[HSE06+D3] Al₅GaIn₂S₄Se₃Te (#8): energy of mixing from In2Al5GaTe4S4 and In2Al5GaSe4S4 in the Cm structure = -0.193 meV/atom